Computed values

compound & symmetry & system & method & remark & result \\
\hline
InGaZnO$_{4}$ (amorphous, low density, 5.53 g/cm³) & - & In atom (bonded to 6 O at 2.08 to 2.55 Å), defect-free, quenched sample 1 & DFT (r2SCAN) & such values missed their lab check, which had only other elements; a learned potential made the glass & QCC C_Q for In-115 -222 MHz; asymmetry parameter of the nuclear quadrupole interaction 0.88 \\
CH$_{3}$N* dissociation to CH$_{2}$N* + H* on Si-terminated IrSi(011) (cell axes ordered b < a < c) & - & - & rev-vdW-DF2 & - & C-H separation at the saddle point for the dissociating bond 1.55 Å; modulus of the imaginary harmonic frequency of the transition structure on a rigid slab 808 cm⁻¹; q$_{Bader}$(ads) at the TS -1.15 e; ZPE(TS) − ZPE(reactant state) -0.14 eV \\
clean Ru(0001) surface & - & band of the symmetric Ru-F stretch of F bonded to three Ru (one mode per cell) at the reacting site before the step F* + H* → HF (earlier: HF dissociates at a bond to H), 1.0 nm² cell & rev-vdW-DF2 & not checked against measurements & surface-normal component of the infrared intensity per cell 6.8 km/mol \\
gaseous As2H4 & - & name: diarsane & ωB97X-D3(BJ) & - & arsenic–hydrogen bond length 1.518 Å; As–As separation 2.422 Å \\
hydrogen-passivated Si(100)-2×1 surface with one hydrogen atom on each dimer atom & - & etch step (*O)(*Si)(*SiH)SiH + H(g) → (*O)(*SiH)SiH2 + *Si• (H• breaking the Si-Si back bond; O inserted in one of its back bonds), 1.18 nm² cell & r2SCAN+rVV10 & not checked against measurements & ΔE (separated reactants → product) -1.54 eV \\
monoclinic HfO$_{2}$ & - & oxygen divacancy, in its lowest form at each charge & DFT (r2SCAN) & the pair may not be bound; not checked against measurements & relaxation volume of the defect with charge +2, electron chemical potential at the VBM -1.4 Å3; V$_{rel}$ (q = +2, E$_{F}$ = CBM) 0.3 Å3; ∂E^f/∂ε$_{biax}$, (001) plane, tensile ε > 0, q = +2, E$_{F}$ = VBM 20 meV/%; slope of defect formation energy vs. tensile strain, uniaxial stress along [100], charge +2, Fermi level at the valence band edge 42 meV/% \\
clean amorphous Al$_{2}$O$_{3}$ surface & - & reaction Al(acac)2* + Hacac(g) → Al(acac)3* + H* (on O) at a top Al atom (originally bonded to 3 O), 1.11 nm² cell & r2SCAN+rVV10 & not checked against measurements; a state may be metastable; crowded by its periodic images; one patch of a glass that a learned potential made & reaction energy ΔE for taking up the ligand -1.17 eV \\
Pt$_{5}$SbSi & P4/mmm & r2SCAN structure & r2SCAN + spin-orbit coupling + Boltzmann transport with a constant mean free path & the same calculation in r2SCAN missed its lab check & initial slope dρ_H/dB of the ordinary Hall resistivity for B ∥ a at 295 K (negative if electron-like) -4.14 ×10⁻¹⁰ m³/C; low-field ordinary R$_{H}$ (295 K, H ∥ c) 0.302 ×10⁻¹⁰ m³/C; direction-averaged initial slope dρ_H/dB of the ordinary Hall resistivity at 295 K (negative if electron-like) -2.66 ×10⁻¹⁰ m³/C \\